- BeZn2P6 (Pna21): r2SCAN calculated band gap 1.50 eV
- Li₂CaMg₂HfN₄ (P3̄m1): HSE06 calculated least direct gap 2.58 eV
- CaYAlTiO₆ (P2₁): r2SCAN calculated band gap 3.86 eV
- TaBO4 (I41/amd), neutral Ta vacancy: r2SCAN change of the net moment by a vacancy 1 μB